Computed values

(111) face of bare silver, ordered monolayer of the amine C4H11N (R-NH2 → RNH2*, R = butyl), 4.63 molecules per nm², 1 per cell
functional: r2SCAN+rVV10 on rev-vdW-DF2 geometries
remark: not checked against measurements
SAM formation energy per molecule vs the unfunctionalized surface and gas-phase precursor (negative if exothermic): -0.78 eV
φ (uncoated substrate): 4.53 eV

(111) face of bare iridium, ordered monolayer of the carboxylic acid C12H24O2 (R-COOH → RCOO* + ½ H2, R = undecyl), 4.49 molecules per nm², 2 per cell
functional: rev-vdW-DF2
remark: not checked against measurements; a thicker slab probably binds a little more strongly
SAM formation energy per molecule vs the unfunctionalized surface and gas-phase precursor (negative if exothermic): -1.68 eV
areal reaction energy ΔE/A (uncoated surface and gas as reference, ΔE < 0 favorable): -7.5 eV/nm²

(111) face of bare aluminum, ordered monolayer of the amine C10H6F17N (R-NH2 → RNH2*, R = 1H,1H,2H,2H-perfluorodecyl), 2.42 molecules per nm², 1 per cell
functional: rev-vdW-DF2
remark: not checked against measurements; a thicker slab binds a little more weakly
SAM formation energy per molecule vs the unfunctionalized surface and gas-phase precursor (negative if exothermic): -1.44 eV
areal reaction energy ΔE/A (uncoated surface and gas as reference, ΔE < 0 favorable): -3.5 eV/nm²

bare AlN(10-10), ordered monolayer of the carboxylic acid C12H25NO2 (R-COOH → RCOO* + H*, R = 11-aminoundecyl, H* on a surface anion), 2.59 molecules per nm², 2 per cell
functional: r2SCAN+rVV10 on rev-vdW-DF2 geometries
remark: not checked against measurements
SAM formation energy per molecule vs the unfunctionalized surface and gas-phase precursor (negative if exothermic): -5.68 eV

clean wz-ZnO(10-10) surface, ordered monolayer of the carboxylic acid C3H6O2 (R-COOH → RCOO* + H*, R = ethyl, H* on a surface anion), 4.47 molecules per nm², 3 per cell
functional: rev-vdW-DF2
remark: not checked against measurements
SAM formation energy per molecule vs the unfunctionalized surface and gas-phase precursor (negative if exothermic): -2.08 eV
areal reaction energy ΔE/A (uncoated surface and gas as reference, ΔE < 0 favorable): -9.3 eV/nm²

pristine (110) face of RuAl, ordered monolayer of the phosphonic acid C2H7O3P (R-PO(OH)2 → RPO3H* + ½ H2, R = ethyl), 3.99 molecules per nm², 1 per cell
functional: r2SCAN+rVV10 on rev-vdW-DF2 geometries
remark: not checked against measurements; r2SCAN+rVV10's magnetism here may be an artefact
SAM formation energy per molecule vs the unfunctionalized surface and gas-phase precursor (negative if exothermic): -2.20 eV
φ (uncoated substrate): 4.81 eV

(111) face of bare platinum, ordered monolayer of the sulfonic acid C10H5F17O3S (R-SO3H → RSO3* + ½ H2, R = 1H,1H,2H,2H-perfluorodecyl), 3.75 molecules per nm², 1 per cell
functional: optB88-vdW on rev-vdW-DF2 geometries
remark: not checked against measurements; includes a rearrangement of the surface
SAM formation energy per molecule vs the unfunctionalized surface and gas-phase precursor (negative if exothermic): -1.77 eV